With r2SCAN+D3(BJ), we obtain for N₂SeS₂O₂ (space group C2/c) (at 2 GPa) a largest Se–ligand distance in the first coordination shell of 1.809 Å and a volumetric strain of -10.48 %.